DFT results

InBS2 (space group R-3m) by DFT (r2SCAN) -> mean on-site interatomic force constant (IFC) for In 23 N/m, mean on-site interatomic force constant (IFC) for B 244 N/m, mean on-site interatomic force constant (IFC) for S 180 N/m